DFT results

formula & system & functional & remark & I_IR per cell (E ⊥ surface) [km/mol] \\
\hline
α-cristobalite SiO2(101) with a single-silanol density of 4.9 nm⁻² & band of the rock of CH3 bonded to Si (mixed with the antisymmetric Si-C stretch of CH3 bonded to Si; the 3rd highest in wavenumber of 3 such; one mode per cell) at the reacting site before the step O-SiMe3* + BCl3 → O-BCl2* + SiMe3Cl (earlier: SiMe3(NMe2) binds at O-H and loses NMe2 as HNMe2), 1.6 nm² cell & DFT (PBEsol) & not checked against measurements & 0.0 \\